Calculated properties

formula & symmetry & system & method & remark & result \\
\hline
orthorhombic Sr2PO3N & Pnma, no. 62 & sulfur atom occupying a nitrogen lattice site (S_N) & HSE06 & - & (-/+) charge transition level above the VBM 3.62 eV; (-/+) charge transition level below the CBM 1.63 eV \\
FeSeS & Pmn21 & (101) surface, ending in Se over Fe and, on the other side, ending in S over Fe & r2SCAN & - & γ_avg 0.85 J/m2; bulk CBM minus lowest unoccupied surface-state energy 0.19 eV; average isotropic surface stress (positive = tensile) 0.4 N/m \\
Cd3(BO3)2 & Pnnm & (010) surface, ending in O over B, 2 O and 3 Cd & r2SCAN & - & outward relaxation of surface O atoms relative to the slab center -0.15 Å \\
TmAcWO6 & P312 & Tm on W's site & r2SCAN with HSE06 band edges & - & 0–0 transition energy for electron capture starting from charge state -2 2.97 eV; lattice relaxation energy for electron capture by the -2 charge state 1.15 eV; average phonon energy for electron capture in charge state -2 37 meV; S (Huang–Rhys, lower bound) for e⁻ capture at q = -2 31.4; configuration-coordinate crossing-point barrier for electron capture by the -2 charge state 0.71 eV; emission peak energy for radiative electron capture in charge state -2 1.81 eV \\
monoclinic C9H6CrO3 & P21/m, no. 11 & chromium vacancy (V_Cr), Δμ from equilibrium with the host's decomposition products & r2SCAN+rVV10 with HSE06 band edges & - & defect formation energy at the valence band maximum (q = 0) 1.82 eV; defect formation energy at the valence band maximum (q = -1) 3.38 eV; defect formation energy at the valence band maximum (q = -2) 6.87 eV \\
(10-11) hexagonal Y10IrAl3 surface & P63/mmc, no. 194 & terminated by 2 Y over 2 Y and 3 Y & r2SCAN & - & vacuum work function 2.88 eV \\
(110) CsCl-type FeRh surface & - & terminated by FeRh over FeRh & r2SCAN & - & m_loc of the uppermost Fe sites 3.47 Bohr magnetons; m_loc of the uppermost Rh sites 0.99 Bohr magnetons \\
zincblende Si0.5Ge0.5 & - & antimony atom occupying a silicon lattice site adjacent to a silicon vacancy (Sb_Si–V_Si), ordered alloy phase & HSE06 & Sb_Si–v_Si(+1) can rearrange into a lower defect; Sb_Si–v_Si can rearrange into a lower defect; shallow levels aren't counted & highest thermodynamically stable charge state 1 e \\